Simulation summary

Calculations on CaRu₂Si₂ [I4/mmm] with PBEsol yield a resistivity at 300 K of a square wire 8 nm wide of 34.8 μΩ cm.